DFT results

Q: What does DFT (PBEsol) give for trigonal YHfAu2Ge2 (No. 164)?
A: The density of states within about 0.2 eV of the Fermi energy is 0.568 states/eV per atom, the VRH shear modulus G is 41.07 GPa, the Hill-averaged Young's modulus is 110.0 GPa, the ν (Hill average) is 0.338, the polycrystalline longitudinal elastic wave velocity v_l is 3.811 km s⁻¹ and the transverse elastic wave velocity in the polycrystal is 1.883 km s⁻¹.

Q: What does DFT-LDA give for HfMoPtS6 (P3m1)?
A: The density of states within about 0.2 eV of the Fermi energy is 0.200 states/eV per atom.

Task: estimate the r²SCAN+rVV10 result for tetragonal Ag2CoAl3 (No. 123).
Answer: density of states within about 0.2 eV of the Fermi energy 0.194 states/eV per atom, spin polarization around the Fermi energy -10.62 % and largest single-site spin moment (m_max) 0.944 Bohr magnetons

Task: estimate the LDA+SOC result for rhombohedral Zr2SnN (No. 160) (same cell size and shape as Ti2SnN).
Answer: density of states within about 0.2 eV of the Fermi energy 0.298 states/eV per atom and Fermi velocity averaged over the Fermi surface 6.903 10⁵ m/s